formula  space group  functional  result
Sr3YPd8  R3m  DFT-r2SCAN  mean Bader atomic volume of strontium 17.6 Å³; mean Bader atomic volume of yttrium 16.4 Å³; mean Bader atomic volume of palladium 21.1 Å³
Ba2PdHfO6  Fm-3m  DFT-r2SCAN  mean Bader atomic volume of barium 21.1 Å³; mean Bader atomic volume of palladium 10.6 Å³; mean Bader atomic volume of hafnium 9.7 Å³; mean Bader atomic volume of oxygen 12.3 Å³
Y2Pd4Al5  Fmmm  DFT-r2SCAN  mean Bader atomic volume of yttrium 16.2 Å³; mean Bader atomic volume of palladium 27.7 Å³; mean Bader atomic volume of aluminum 11.5 Å³
KPN2  I-42d  DFT-r2SCAN  mean Bader atomic volume of potassium 16.2 Å³; mean Bader atomic volume of phosphorus 3.3 Å³; mean Bader atomic volume of nitrogen 15.0 Å³